A surface O atom (bonded to H and Ga, and to Hf of the adsorbate; donating an H bond to O; level with the adsorbate-free surface's top heavy atom) beside reacted Hf(NMe2)4 (split into C6H18HfN3 (on O) and C2H7N (with H from the slab, with no bond to the surface)) on (10-10) surface of GaN with one OH group bound to each outermost gallium atom and one hydrogen atom to each outermost nitrogen atom (at a coverage of 1.01/nm²) was studied in r2SCAN ΔSCF on r2SCAN+rVV10 geometries (remark: its lab check passed, but had no case like this; other products may be lower), where its O 1s binding energy (referenced to the vacuum level of the adsorbate-free surface, calibrated to one measured line) equals 536.59 eV.
Within PBEsol ΔSCF on r2SCAN+rVV10 geometries, an O atom (in C4H13N2OTi; bonded to H and Ti; accepting an H bond from O) of the adsorbed product of the step O-Ti(NMe2)3* + H2O → O-Ti(NMe2)2(OH)* + HNMe2 (earlier: Ti(NMe2)4 binds at O-H and loses NMe2 as HNMe2) on La2O3(0001) (hexagonal, hydroxylated, 10.0 OH/nm²) (at a coverage of 0.83/nm²) (remark: its lab check passed, but had no case like this; one of several forms of this termination; the surface is metastable, as it has a lower form; the product may have lower forms; a little less sure, as it converged slowly) is found to have an O 1s binding energy (referenced to the vacuum level of the adsorbate-free surface, calibrated to one measured line) of 534.91 eV.
Within PBEsol ΔSCF on r2SCAN geometries, an O atom (bonded to 3 Al at 1.75 to 1.84 Å; 2.8 Å from the defect's centre; 3.6 Å into the amorphous Al2O3 from the electrode's outer plane) at interstitial O (2.0 Å into the amorphous Al2O3 from the electrode's outer plane) in a stack of TaN(001)/a-Al2O3/TaN(001) MIM structure with 4.8 added oxygen atoms per nm² (remark: atoms' shifts narrowly missed their lab check; one small model of the interface; the stack has a lower, rebuilt form; includes a wider rearrangement of the stack; atoms move off their sites; the oxide's binding energies are probably too high) is found to have an O 1s BE (vs. EF, calibrated to one measured line) of 531.23 eV.
Within HSE06 ΔSCF on r2SCAN+rVV10 geometries, a surface O atom (bonded to 2 Ta, and to Al of the adsorbate; 1.9 Å below the adsorbate-free surface's top heavy atom) beside the adsorbed product of the step O-H* + AlCl3 → O-AlCl2* + HCl on am-Ta2O5 with a surface OH concentration of 4.7 per nm² (at a coverage of 0.79/nm²) (remark: its lab check passed, but had no case like this; one small patch, and a learned potential made the glass; the surface is metastable, as it has a lower form; the product may have lower forms) is found to have an O 1s binding energy (referenced to the vacuum level of the adsorbate-free surface, calibrated to one measured line) of 535.28 eV and an O 1s BE shift from the substrate signal of -0.03 eV.
Within RPBE ΔSCF on r2SCAN+rVV10 geometries, an O atom (bonded to C and Hf) of intact adsorbed Hf(OEt)4 on Ru(0001) (clean surface) (at a coverage of 0.63/nm²) (remark: its lab check passed, but had no case like this) is found to have an O 1s binding energy (referenced to the Fermi level, calibrated to one measured line) of 531.13 eV.
Within HSE06 ΔSCF on r2SCAN+rVV10 geometries, an O atom (bonded to C) of intact adsorbed CO2 on aminated monoclinic HfO2(001), with 3.8 bridging NH2 and 3.8 bridging OH per nm² (coverage 0.95 per nm²) (remark: its lab check passed, but had no case like this; the surface is metastable, as it has a lower form; at best metastable, as a reacted form is lower) is found to have an O 1s binding energy (referenced to the vacuum level of the adsorbate-free surface, calibrated to one measured line) of 535.66 eV and an O 1s BE shift from the substrate signal of 0.96 eV.
A surface O atom (bonded to 3 Ir, and to Al of the adsorbate; 0.1 Å above the adsorbate-free surface's top heavy atom) beside intact adsorbed Al(NMe2)3 on 0.25 ML O(fcc)/Ir(111)-(2×2) (at a coverage of 0.98/nm²) was studied in r2SCAN ΔSCF on r2SCAN+rVV10 geometries (remark: its lab check passed, but had no case like this), where its O 1s binding energy (referenced to the Fermi level, calibrated to one measured line) equals 530.69 eV.
Within LAK ΔSCF on r2SCAN geometries, an added O atom (bonded to 3 W at 2.11 to 2.26 Å and 2 Hf at 2.41 to 2.43 Å; 1.4 Å outside the electrode's outer plane) at interstitial O (1.4 Å outside the electrode's outer plane) in a stack of W(110)/amorphous HfO2/W(110) with an excess of 6.2 O atoms nm⁻² (remark: atoms' shifts narrowly missed their lab check; one small model of the interface; the stack has a lower, rebuilt form; the oxide's binding energies are probably too high) is found to have an O 1s BE (vs. EF, calibrated to one measured line) of 531.07 eV.